Computed values

Calculations on Ti3SiO (Cmcm) with r²SCAN yield a density ρ of 4.81 g/cm3, an E_compound − E_competing phases of -15 meV per atom, a cohesive energy E_c of 5.91 eV per atom and a density of states at the Fermi energy of 0.38 per eV per atom.
With r²SCAN, we obtain for rhombohedral La1 O4 U1 (R-3m) a density ρ of 8.70 g/cm3, an E_compound − E_competing phases of -37 meV per atom and a cohesive energy E_c of 7.21 eV per atom.